Within r²SCAN+U, Tb2Ni2O7 (Fd-3m) is found to have a bulk modulus K of 209 GPa.
a (111)-oriented AgCd$_{3}$ surface (I4/mmm, no. 139) was studied in r2SCAN, where its work function equals 4.09 eV.
Cs3Ag (Cmcm) was studied in r2SCAN, where its volume equals 85.7 Å³/atom.
Within r2SCAN, Ti3VB4CO (R3m) is found to have a ρ(300 K) for 8 nm × 8 nm wire from r2SCAN of 35.4 μΩ·cm.
Within HSEsol, Li2Ti3Pd2AuIn3 (P3m1) is found to have a formation energy of -0.49 eV/atom.
Within r2SCAN, NaCa$_{3}$Gd$_{4}$Ti$_{3}$Ta$_{4}$NbO$_{28}$ (P1, no. 1) is found to have a bulk modulus K of 120 GPa.
CuBe$_{4}$O$_{4}$F (P3m1, no. 156) was studied in r²SCAN+U, where its formation energy equals -2.71 eV/atom.
CsHgGaSe3 (C2/c) (temperature: 300) was studied in r²SCAN+rVV10, where its lattice thermal conductivity along [001] at 300 K obtained by solving the BTE with r2SCAN force constants equals 0.29 W m-1 K-1.
CdBeO$_{2}$ (I$\bar{4}$2d, no. 122) was studied in HSE06, where its volume equals 10.3 Å³/atom.
InGa5N6 (Cm) (temperature: 300) was studied in Boltzmann equation in PET-MAD, on a structure that the potential relaxed and DFT didn't, where its Tr(κ$_{L}$)/3 at 300 K (BTE, ML interatomic potential) equals 86.37 W m-1 K-1, its BTE-calculated κ$_{latt}$ in the direction of easiest heat flow at 300 K (ML interatomic potential) equals 102.12 W m-1 K-1, its Boltzmann-transport lattice thermal conductivity κ$_{l}$ along the poorest-conducting direction at 300 K from a machine-learned force field equals 63.73 W m-1 K-1, its ratio of κ$_{L}$ along the most conductive direction to that along the least conductive at 300 K (Boltzmann transport, ML interatomic potential) equals 1.60, its mean lattice contribution to the thermal conductivity at 300 K with all elements monoisotopic (Boltzmann equation, machine-learnt potential) equals 99.32 W m-1 K-1 and its average phonon linewidth-to-frequency ratio at 300 K from the Boltzmann transport equation with a machine-learned interatomic potential equals 0.23 %.
Within r²SCAN+DMFT at 600 K, paramagnetic, with an assumed rate for phonons, Ca$_{2}$CuN$_{2}$ (I4/mmm, no. 139) (double counting: following, bands: r2scan, kelvin: 600) (remark: with mostly assumed scattering) is found to have a DMFT resistivity at 600 K of 100 μΩ·cm and a S (DMFT, 600 K) of -11 uV/K.
Cs$_{2}$RbO (P$\bar{3}$m1, no. 164) was studied in r²SCAN+rVV10, where its volume equals 47.9 Å³/atom.
Sn6I5Cl7 (Pmn21) was studied in HSE06, where its calculated E$_{gap}$ equals 3.15 eV.
V5MoGeSi (Pmm2) was studied in r2SCAN, where its total magnetic moment per atom equals 0.00 μ_B/atom.
Ca3LaIn4 (R-3m) was studied in r2SCAN, where its volume equals 29.1 Å³/atom.
Li$_{2}$MgCd$_{4}$SiTe$_{8}$ (I$\bar{4}$m2, no. 119) (bands: hse06, direction: fastest, kelvin: 300, field: 100, length: 50) was studied in ensemble Monte Carlo (on r²SCAN's valleys corrected by HSE06), where its Monte Carlo electron mobility along the field equals 330 cm² V⁻¹ s⁻¹.
Within r2SCAN, K$_{3}$Na$_{3}$Ni$_{4}$O$_{8}$ (P1, no. 1) is found to have a bulk modulus K of 35 GPa.
hexagonal diamond Si (P63/mmc) was studied in r2SCAN, where its total magnetic moment per atom equals 0.00 μ_B/atom.
Within r²SCAN+rVV10, IrTe$_{3}$ (P2$_{1}$/c, no. 14) is found to have a calculated E$_{gap}$ of 0.40 eV.
Within r²SCANh, of the electrons alone, at long wavelengths, La$_{4}$Ti$_{3}$O$_{12}$ (P31c, no. 159) is found to have an index of refraction of 2.244 and a birefringence of 0.127.
Within Boltzmann equation in PET-MAD, on a structure that the potential relaxed and DFT didn't, ZnAl$_{3}$ON$_{3}$ (P3m1, no. 156) (temperature: 300, grain: 20) is found to have an average lattice thermal conductivity at 300 K for a grain size of 20 nm (BTE, machine-learning potential) of 14.65 W m-1 K-1.
Within PBEsol, with HSE06's band energies, tungsten(IV) selenide (P$\bar{6}$m2, no. 187) (carriers: electrons) is found to have an acoustic-mode share of the resistance to electron transport, to the nearest 5 percent of 35 % and a HSE06 electron DOS effective mass of 0.90 m₀.
HgCd$_{3}$Sb$_{3}$As$_{2}$P$_{3}$ (P1, no. 1) was studied in r2SCAN, where its lattice thermal conductivity along [001] at 300 K obtained by solving the BTE with r2SCAN force constants equals 1.32 W m-1 K-1.
Cs$_{2}$Si$_{2}$O$_{3}$Se$_{2}$ (P$\bar{4}$3m, no. 215) was studied in HSE06, where its calculated minimum direct band gap equals 4.32 eV, its bandgap calculated with spin–orbit coupling (SOC) equals 4.23 eV, its density ρ equals 3.09 g/cm^3 and its ΔE vs. competing phases equals 57 meV per atom.
La$_{5}$W$_{2}$O$_{12}$ (C2/m, no. 12) was studied in r²SCAN+U, where its density ρ equals 7.13 g/cm^3 and its ΔE vs. competing phases equals 29 meV per atom.
La5Co3NbO13 (P21) (temperature: 300) was studied in r²SCAN+U (remark: without scattering by spins), where its lattice thermal conductivity along the most conductive direction at 300 K (BTE, r2SCAN+U) equals 2.46 W m-1 K-1, its orientation-averaged κ$_{ph}$ at 300 K with all elements monoisotopic (Boltzmann transport, r2SCAN with a Hubbard U correction) equals 2.19 W m-1 K-1, its a-axis lattice thermal conductivity κ$_{lat}$ at 300 K (r2SCAN+U, phonon BTE) equals 2.18 W m-1 K-1, its lattice thermal conductivity along the b axis at 300 K (BTE, r2SCAN+U) equals 1.96 W m-1 K-1 and its κ$_{ph}$ ∥ c (300 K, BTE, r2SCAN with Hubbard U) equals 2.45 W m-1 K-1.
Within r2SCAN, LiWN2 (P63/mmc) is found to have an energy width ΔE of the transparent range above the lowest plasmon resonance of 0.00 eV, a spectral bandwidth of optical hyperbolicity of 0.00 eV, a chroma √(a*² + b*²) of 11, a CIE 1976 lightness (L*) of 43, an a* of -1 and a colour coordinate b* of -11.
Y$_{2}$Hf$_{3}$N$_{6}$ (C2/m, no. 12) (temperature: 300) was studied in Boltzmann equation in PET-OMAD, on a structure that the potential relaxed and DFT didn't, where its Tr(κ$_{L}$)/3 at 300 K (BTE, ML interatomic potential) equals 2.49 W m-1 K-1, its BTE-calculated κ$_{latt}$ in the direction of easiest heat flow at 300 K (ML interatomic potential) equals 2.85 W m-1 K-1, its Boltzmann-transport lattice thermal conductivity κ$_{l}$ along the poorest-conducting direction at 300 K from a machine-learned force field equals 2.25 W m-1 K-1, its ratio of κ$_{L}$ along the most conductive direction to that along the least conductive at 300 K (Boltzmann transport, ML interatomic potential) equals 1.27, its mean lattice contribution to the thermal conductivity at 300 K with all elements monoisotopic (Boltzmann equation, machine-learnt potential) equals 2.49 W m-1 K-1 and its average phonon linewidth-to-frequency ratio at 300 K from the Boltzmann transport equation with a machine-learned interatomic potential equals 4.41 %.
Li$_{5}$MgN$_{4}$ (P4/m, no. 83) was studied in r2SCAN, where its shear modulus G equals 58 GPa and its modulus of elasticity equals 139 GPa.
TiWN$_{2}$ (P$\bar{6}$m2, no. 187) was studied in r2SCAN, where its shear modulus G equals 241 GPa and its modulus of elasticity equals 584 GPa.
Within r2SCAN, TaNiGa (P6$_{3}$/mmc, no. 194) is found to have a formation energy of -0.32 eV/atom.
ZnTiMoO$_{6}$ (P2$_{1}$2$_{1}$2, no. 18) was studied in r²SCANh, where its formation energy equals -2.40 eV/atom.